Calculated properties

DSH run on SrCa3O4 (Pm-3m, no. 221), Ba(Sr), 1 in 8 finished: calculated largest energy gap near the Fermi level = 6.420 eV, calculated energy gap between occupied and unoccupied states = 6.420 eV
r2SCAN+D3(BJ)-ATM run on WMo3Se4Te4, Mo(Se) (q = 0) (site 3 of 4) in a sheet, 72-atom cell (remark: doubtful: the cell isn't fully relaxed) finished: calculated largest energy gap near the Fermi level = 0.423 eV, calculated energy gap between occupied and unoccupied states = 0.148 eV